First-principles data

PBEsol gives MgBeGe2P4 in #82 an elastic constant C13 of 58.54 GPa, an elastic constant C33 of 121.8 GPa, an elastic constant C44 of 54.86 GPa, a Poisson's ratio (Hill average) of 0.269, a longitudinal speed of sound in a polycrystal of 6.474 km/s and a transverse speed of sound in a polycrystal of 3.641 km/s.

PBEsol predicts that Mg2Sc2Cu3 in R-3m has a lowest optical phonon at the zone centre (negative if imaginary) of 88.15 cm⁻¹, a resistivity from phonons at 300 K (in the basal plane) of 34.70 μΩ cm, a resistivity from phonons at 300 K (along c) of 22.96 μΩ cm, an electron-phonon coupling constant λ of 0.334 and an electrons' mean free path at 300 K of 5.686 nm.

LDA gives Al2BAs3 in #156 (-1% [0001] uniaxial strain) a volume of 19.2 Å³ per atom.

CHGNet 0.3.0 (machine-learned potential) predicts that Ca2CuO3 in #71 ((100) plane strained biaxially by +1%) has a lowest optical phonon at the zone centre (negative if imaginary) of 121.1 cm⁻¹.

LDA gives Cs2NaAlBr3F3 in #42 a mean electron effective mass of 0.59 electron masses.

PET-OMat-S (machine-learned potential) gives AgGa2Ge in P4/mmm (remark: doubtful: it relaxed to a cell whose proportions differ from the given one's by over 8%) a formation energy of 0.11 eV per atom.

PBEsol gives CuSbSn in P4/nmm a formation energy of 0.06 eV per atom.

SevenNet-0 (machine-learned potential) predicts that ordered Mg0.5Hg0.5Se in #8 has a volume of 28.9 Å³ per atom.

HSE06 predicts that BaLa2ZrO6 in R3 has a calculated smallest direct gap of 5.779 eV and a hole mass (harmonic mean over directions) of 1.523 m_e.

r2SCAN predicts that BaGaSb in #156 has a volume of 32.4 Å³ per atom.

PET-OMat-S (machine-learned potential) predicts that BeCu2BrCl3 in Cm (-2.4% biaxial strain in the (010) plane, other dimensions held) has a lowest optical phonon at the zone centre (negative if imaginary) of 49.32 cm⁻¹.

CAM-B3LYP predicts that MgSn3O4 in #25 has a calculated band gap of 3.48 eV.

SCAN predicts that IrSF in #156 (external pressure of 2 GPa) has a calculated smallest direct gap of 2.367 eV.

MACE-MPA-0 (machine-learned potential) gives HfIn6 in Fm-3m a formation energy of -0.07 eV per atom.

PBEsol predicts that Y4S3O4 in #38 (remark: without LO-TO splitting) has a highest zone-center phonon frequency of 562 cm⁻¹.

HSE06 gives Sr2Bi2O7 in #74 ((010) plane strained biaxially by +1%) a calculated band gap of 1.78 eV.

PBEsol gives CaZn2AlSi in #119 a formation energy of -0.29 eV per atom.

PBEsol gives Sn8PbGe in #83 a highest zone-centre vibration of the computed cell of 111.3 cm⁻¹.

r2SCAN predicts that In2Al2AsSb3 in #160 (in the In2Al2PSb3 lattice) has a lowest optical phonon at the zone centre (negative if imaginary) of 29.16 cm⁻¹.

r2SCAN gives CdCuSi in F-43m a resistivity at 300 K of 10.5 μΩ cm.

MACE-MPA-0 (machine-learned potential) predicts that Cd7S5SeTe in #160 has a volume of 22.3 Å³ per atom.

r2SCAN predicts that Na2Te5 in #12 has a volume of 34.3 Å³ per atom.

PBEsol predicts that Ba2Nb2O7 in #12 (+3% strain along [010], no Poisson relaxation) has a static dielectric constant of 8.8.

PET-OMat-S (machine-learned potential) predicts that beta-TeO3 ((0001) plane strained biaxially by -1.2%) has an energy relative to the unstrained cell of 1.220 meV/atom and a mean in-plane stress, positive in tension of -1.387 GPa.

r2SCAN gives ordered Sc0.5Al0.5N in #141 a volume of 10.0 Å³ per atom.

vdW-DF3-opt1 gives GaVO4 in Cmcm a calculated smallest direct gap of 3.192 eV.

LDA predicts that Co2PtNiSi2 in #115 has a density of states within about 0.4 eV of the Fermi level of 0.639 states/eV per atom.

PET-OMat-S (machine-learned potential) predicts that Rb2HfCl6 in #164 (remark: without LO-TO splitting) has a highest zone-center phonon frequency of 319 cm⁻¹.

HSE12s predicts that Cu2CdGeSSe3 in #8 (external pressure of 2 GPa) has a calculated band gap of 1.33 eV.

r²SCANh gives NaCd2InBr6 in R3 a calculated band gap of 1.93 eV.

SOGGA predicts that Fr2MgH4 in #139 has a formation energy of -0.21 eV per atom.

r2SCAN predicts that CsAcSe2 in #194 (remark: without LO-TO splitting) has a highest zone-center phonon frequency of 168 cm⁻¹.